DFT results

HSE12s run on Sr2TiO3F2 (P4/nmm), (100) facet, 9.4 Å thick layer finished: ionization energy = 6.5 eV
HSE run on Ge2Sb2SeTe4 (Cm), (010) facet, 11.8 Å thick layer finished: EA = 3.8 eV
r²SCAN run on In4Ga3BP8 (P2) finished: a = 5.538 Å, cell length b = 11.19 Å, c-axis lattice parameter = 5.563 Å
HISS+SOC run on BaZnO2 (Pnma), (100) surface, 9.0 Å film finished: computed band gap = 2.8 eV
rev-vdW-DF2 run on InGaS2 (P63mc) finished: E_form = -0.6 eV per atom
SevenNet-l3i5+D3(BJ) (machine-learned potential) run on Cd6Se5Te (Pm), substitutional Zn impurity at the Cd site (site 5 of 6), 1 in every 12 substituted finished: substitution energy E_sub = -0.1 eV
mBEEF run on La5SiTe4 (I4/m), substitutional Ba impurity at the La site (next to 2 Si and 4 Te), 1 in every 20 substituted finished: density of states within about 0.4 eV of the Fermi energy = 0.574 states/eV per atom
SevenNet-0 (machine-learned potential) run on Zr2PdSi2 (Immm), (100) facet, 3.8 Å thick layer finished: surface energy σ = 2.0 J m-2
AM05 run on Ca3Cu6As3Sb2P (P31m) finished: computed band gap = 0.0 eV
GGA-PBEsol run on MgHg4O5 (I4/m) finished: E_form = -0.7 eV per atom
HSE run on GdFe2B2 (I4/mmm), (101) facet, 13.4 Å thick layer finished: electron work function = 4.6 eV
SOGGA run on SrIn2P2 (R-3m) (remark: doubtful: the gap is so narrow that the bands may be crossed or inverted) finished: computed minimum direct energy gap = 0.106 eV
HSE run on SrNi4O8 (R-3m), substitutional Rh impurity at the Ni site (site 1 of 2), 1 in every 8 substituted finished: net magnetic moment of the simulation cell (spin only) = 2.998 μ_B, maximum site-projected spin moment = 1.727 μ_B
LDA run on Ti2CrAg (P4/mmm), (110) facet, 8.5 Å thick layer finished: electron work function = 4.5 eV
r2SCAN+D3(BJ)-ATM run on Hf2TiVO8 (Pmmm), neutral vanadium antisite on the Hf site (site 2 of 2), simulation box of 36 atoms finished: net magnetic moment of the simulation cell (spin only) = 4 μ_B, maximum site-projected spin moment = 1.004 μ_B
EAM (force field) run on Pt2Pd2Ni5 (C2/m), (100) surface, 10.4 Å film finished: surface energy σ = 1.9 J m-2
PET-MAD-S 1.6 (machine-learned potential) run on ZrGe (Cmcm) finished: E_form = -0.9 eV per atom
r²SCAN run on α′-Ag3In, substitutional Ni impurity at the Ag site, 4.17% Ni substitution (remark: doubtful) finished: density of states within about 0.4 eV of the Fermi energy = 0.331 states/eV per atom
HSE run on In4GaAlAs6 (C222), Cd substituting for In (site 1 of 2), 1 in 8 (remark: doubtful: it includes the strain energy of another functional's geometry) finished: substitution energy E_sub = 1.2 eV
r2SCAN+SOC run on Mg4AuCu (I422), neutral Au antisite on the Mg site, simulation box of 48 atoms finished: density of states within about 0.4 eV of the Fermi energy = 0.339 states/eV per atom
LDA+SOC run on MgZnGa6 (P4/mmm), neutral Ga vacancy defect (next to 8 Ga and 4 Mg), supercell size: 32 atoms, reference: pure elements (remark: doubtful: it includes the strain energy of another functional's geometry) finished: E_f = 0.3 eV
HSE run on Hf2ZrC2N (P-3m1), (11-20) surface, 8.1 Å film finished: computed band gap = 0.0 eV
r2SCAN+rVV10 run on Ti4Rh3Co (P4/mmm), Zr substituting for Ti (13-fold site), 1 in 16 (remark: doubtful) finished: net magnetic moment of the simulation cell (spin only) = 4.499 μ_B
r2SCAN+D3(BJ)-ATM run on HfSn2Se6 (P-3m1), neutral Se vacancy defect (site 1 of 3), supercell size: 36 atoms, reference: pure elements (remark: doubtful: it includes the strain energy of another functional's geometry) finished: E_f = 4.2 eV